r²SCAN+rVV10 predicts that Tl2SiTe4 in Pnma has a shear modulus of 11 GPa and a Young's modulus of 29 GPa.
DFT (r2SCAN) gives Th2NiTe6 in No. 6 a shear modulus of 26 GPa and a Young's modulus of 67 GPa.
DFT (r2SCAN) predicts that SnMnCa in No. 129 has a shear modulus of 34 GPa and a Young's modulus of 83 GPa.
DFT (r2SCAN) gives WTaNaKO6 in No. 160 a shear modulus of 125 GPa and a Young's modulus of 315 GPa.